When the reaction Al-O + HCl → Al-Cl + H-O of one molecule with one Al-O bond in HfAl2O5 (amorphous) (one typical bond, r = 1.68 Å, θ(Al–O–Al) = 139°, nearest neighbors of attacked Al: 4 O, of leaving O: 2 Al) is calculated with rev-vdW-DF2 on r2SCAN+rVV10 geometries (remark: the same calculation in r2SCAN+rVV10 missed its lab check on reaction energies; a learned potential made the glass; other bonds change too; the search is unsure in glasses with a metal; the molecule falls apart with no barrier; the attacked bond doesn't fully break), the energy of reaction from the separated gas molecule and glass, negative when energetically favored is 1.60 eV.

When oxygen interstitial close to the amorphous Al2O3/amorphous In3GaZn2O8 interface (depth 2.2 Å in a-Al2O3 from interface 1, q = +2: 1 Al, 1 In and 1 O neighbours, q = -2: 2 Al and 1 In neighbours) is calculated with DFT-HSE06 (remark: one site in one model), the spin-only total magnetic moment of the supercell, charge state 0 is 0.00 Bohr magnetons, the shortest interatomic distance from the O atom to a bonded neighbor, O, charge state 0 is 1.460 Å and the atomic charge of O in the intrinsic atomic orbital basis, charge state 0 is -0.46 e.

We ran DFT-r2SCAN on an O atom (bonded to 2 In and 2 Zn; 3.70 Å from the defect) at interstitial H (charge -1; as H on metal; nearest metals Zn at 1.6 Å, In at 1.9 Å, Zn at 2.1 Å, Zn at 2.6 Å and Zn at 3.2 Å) in indium zinc oxide (amorphous, 1 In per 2 Zn) (remark: not checked against measurements; a learned potential made the glass; usually not the lowest form at this charge; without the cell's charged background, about 0.2 eV higher per unit of positive charge; with the core hole its sign may differ) and found that its initial-state O 1s core-level shift (CLS) from the mean O binding energy in the defect-free film is -0.07 eV and its O 1s binding energy shift in the initial-state approximation, relative to the same atom without the defect is 0.06 eV.

We ran HSE06-D3(BJ)//r2SCAN+rVV10 on the reaction H2(g) + CH3* → H* + CH4(g) (exchange with a surface group; the molecule's H atom bonds to the surface group's C atom, and the rest of the molecule stays on the surface) at a surface Ga atom on otherwise pristine GaP(110) surface (next to one H-capped P atom, supercell area 1.25 nm²) (remark: not checked against measurements) and found that its reaction energy from separated reactants to separated products is 0.02 eV, its reaction energy ΔEr before product desorption, referenced to the separated reactants is -0.24 eV and its desorption energy E_des of the gaseous product is 0.26 eV.

We ran LAK ΔSCF on r2SCAN geometries on an O atom (neighbours Ga at 1.86 Å (which has 4 O), Ga at 1.89 Å (4 O), Zn at 1.99 Å (4 O); 2.47 Å from the defect) at an O vacancy (charge +2; the missing O was bonded to 2 Ga and 1 Zn; nearest metals Zn at 2.1 Å, Ga at 2.4 Å, Ga at 2.6 Å, Ga at 2.9 Å and Ga at 3.2 Å) in gallium zinc oxide (amorphous, 5 Ga per 1 Zn) (remark: not checked against measurements; a learned potential made the glass; without the cell's charged background, about 0.2 eV higher per unit of positive charge) and found that its O 1s chemical shift in binding energy, referenced to the average of all O sites in the defect-free film is 0.47 eV.

We ran r2SCAN+rVV10 on rescaled r2SCAN geometries on Ar bound to the Ti vacancy in pentatitanium trisilicide in P63/mcm (lowest of the distinct Ti sites, Ar neighbours 5×Ti and 3×Si, vacancy formation energy included, references: Ar gas and elemental Ti for the removed atom) (remark: not checked against measurements) and found that its solution energy without ZPE correction is 6.77 eV and its E_sol incl. r2SCAN ZPE is 6.80 eV.

When the band of the bend of OH bonded to Si (mixed with the Si-O stretch of OH bonded to Si; motion of the slab's own bonds; the lower in wavenumber of 2 such; one mode per cell) at the reacting site before the step O-SiMe3* + Si2Cl6 → O-Si(SiCl3)Cl2* + SiMe3Cl (earlier: SiMe3(NMe2) binds at O-H and loses NMe2 as HNMe2; SiCl3 = trichlorosilyl) on α-cristobalite SiO2(101) with 4.9 single silanols per nm² (1.6 nm² cell) is calculated with DFT-PBEsol (remark: such values missed their lab check in r2SCAN+rVV10), the harmonic frequency is 873 cm⁻¹.

When one Mn adatom at the A step of Rh(111), the step with a square microfacet is calculated with DFT-PBEsol, the d(Rh)_min at the bottom of the step is 2.48 Å, the Bader charge at the step's foot is 0.67 e and the unsigned Hirshfeld atomic spin moment at the foot of the step is 3.97 Bohr magnetons.

We ran DFT-r2SCAN on the Ti-F pair (TiHf–FO) in hafnium silicate in I41/amd (in the q = +1 charge state) and found that its average partial charge from Bader analysis of 2 oxygen atoms 1.9 Å away from the defect center is -1.46 e, its average partial charge from Bader analysis of 2 oxygen atoms 2.1 Å away from the defect center is -1.44 e, its q_Bader(Si) for one atom 2.2 Å from the defect center is 3.19 e, its q_Bader(Hf) for one atom 2.9 Å from the defect center is 2.74 e, its q_Bader(O) for one atom 3.0 Å from the defect center is -1.41 e and its average partial charge from Bader analysis of 2 oxygen atoms 3.2 Å away from the defect center is -1.42 e.

When the dissociation step [Pd(C2H3O2)(H2O)3]⁺ = [Pd(C2H3O2)(OH)(H2O)2] + H⁺ (aqueous) (ligand, in any protonation state: acetate) is calculated with ωB97M-V/C-PCM//B3LYP-D4 with no outer waters and a literature proton hydration energy (remark: the same calculation in ωB97M-V/SMD missed its lab check), the pK_a at 25 °C is -0.4.

When a C atom (in C6H18HfN3; bonded to 3 H and N; 2.4 Å above the adsorbate-free surface's top heavy atom) of the adsorbed product of the step Hf(NMe2)4 → Hf(NMe2)3* + NMe2* on beta-Ga2O3 (010) (clean surface) (θ = 0.73 nm⁻²) is calculated with PBEsol ΔSCF on r2SCAN+rVV10 geometries (remark: its lab check passed, but had no case like this; the surface is metastable, as it has a lower form; the product may have lower forms), the C 1s BE (vs. E_vac of the adsorbate-free surface, one-point calibration to experiment) is 291.16 eV.

When monolayer NbOI2 in the NbOI2-type structure (+1% in-plane biaxial strain, relaxed starting from a polar phase) is calculated with DFT-r2SCAN (remark: the same calculation in r2SCAN+rVV10 missed its lab check), the metal polar displacement along the M–O chain axis is 0.170 Å.

When Mg randomly substituted for W in tungsten in Im-3m (concentration of 3.0 per 100 host sites) is calculated with LDA on PBEsol geometries, the density of states at the Fermi level is 0.43 states/(eV atom).

We ran RPBE//rev-vdW-DF2 on the reaction Co(CO)4* → Co(CO)3* + CO* on Co/Si-terminated CoSi(100) precovered with 12.8 H per nm² (slab area 1.17 × 10⁻¹⁴ cm² per cell) (remark: the clean surface's value is doubtful; further bonds break past the saddle) and found that its change in transition-state energy from the clean surface, with both energies relative to the gas is 1.96 eV.

When the ligand transfer F* + SiBr4 → Br* + SiFBr3, which hands Br to a top Hf atom (originally bonded to 5 F and 3 O) on fluorinated monoclinic HfO2(-111), with 18.3 F per nm² (1.31 nm² cell) is calculated with RPBE//r2SCAN+rVV10 (remark: not checked against measurements; the product has a lower form; the starting site has a lower form; the surface is metastable, as it has a lower form), the reaction energy from the separated reactants to the separated products is 1.46 eV and the desorption energy (E_des) of the gas-phase product is -0.40 eV.

We ran r2SCAN+rVV10 on zinc blende AlN with Li on 4.17% of the cation sites and Ta on 4.17% of the cation sites (stress-free, one quasi-random Al44Li2Ta2N48 cell) (remark: not checked against measurements) and found that its total energy difference with respect to the wurtzite phase is 88.4 meV per formula unit.

When the gas-phase protolysis WClF5 + HCl → WCl2F4 + HF is calculated with ωB97X-D3(BJ), the entropy of activation at 298 K with respect to the free reactants (singlet channel, 1 bar standard state) is -140.5 J/(mol K) and the zero-point energy correction to the activation enthalpy from separated reactants (singlet pathway) is 1.9 kJ mol⁻¹.

When the N-N pair (N_i–N_i) in w-aluminum nitride (charge -1, C1 symmetry, local vibrational mode: the 3rd highest of 3 found about its light atoms) is calculated with HSE06 at r2SCAN's lattice (remark: the defect has a further local mode, which wasn't calculated), the harmonic vibrational frequency is 994 cm⁻¹.

When indium gallium oxide (amorphous, 1 In per 2 Ga) (melt-quench model no. 7, without defects) is calculated with LAK ΔSCF on r2SCAN geometries (remark: such values missed their lab check; a learned potential made the glass), the change in mean BE(O 1s) − mean BE(In 3d) vs. crystalline In2O3 is 0.33 eV and the change in the average O 1s − Ga 2p binding energy difference relative to crystalline β-Ga2O3 is -0.10 eV.

When an K atom inserted into amorphous Al3O3N (in charge state +1, EF = (E_VBM + E_CBM)/2, averaged over the most favourable site per cell) is calculated with HSE06 on r2SCAN geometries (remark: not checked against measurements; a learned potential made the glass; the glass settled further in some cells), the solution energy relative to a free K atom is -0.95 eV.

When diffusion of the pair of substitutional Cl and a vacancy on Si sites along the (211) twin boundary in C11b WSi2 is calculated with RPBE (remark: not checked against measurements), the segregation energy of the defect from the WSi2 lattice interior (negative = trapped at the boundary) is -1.54 eV.

We ran HISS on P on Ge's site in α-quartz GeO2 in P3121 (net spin 1 μB at charge 0 and 0 μB at charge -1) (remark: one charge is never the lowest (negative U); such values missed their lab check) and found that its spectral width of the emission at T = 0 K (h⁺ capture, initial q = -1) is 0.54 eV.

When the second intermediate in the aqueous cleavage of the Si-N bond of SiF2-NH in the ring SiF2NH(SiH2NH)3 (a cluster model of silicon nitride) by HF with H3O⁺ (3 further explicit waters, etchant at 1 mol/L, its parts already together, associative path; at this point: adduct) is calculated with B3LYP-D4/C-PCM, the internuclear distance of the scissile Si–N bond to the leaving group is 1.855 Å.

When the Mg-Mg pair (MgAl–MgAl) in alpha-aluminum oxide in R-3c (charge +1, spin 3/2, about C1 symmetry, nucleus: Al with 6 O at 1.83 to 2.01 Å, 1.83 Å from the atom with the most spin, mean of 2 alike) is calculated with DFT-HSE06 (remark: the ground state is unsure; the isotropic part lacks core polarization), the principal ²⁷Al hyperfine coupling of smallest magnitude is -7.51 MHz, the aluminum-27 A-tensor principal value ranked second by magnitude is -8.53 MHz and the largest-magnitude principal value of the ²⁷Al hyperfine tensor is -8.75 MHz.